Computed values

Nb2AlC MAX phase [P63/mmc]
functional: DFT (r2SCAN)
Fermi-level DOS projected onto Nb 4d orbitals (per eV per Nb atom): 0.68
Fermi-level DOS projected onto Al 3p orbitals (per eV per Al atom): 0.094
Fermi-level DOS projected onto C 2p orbitals (per eV per C atom): 0.063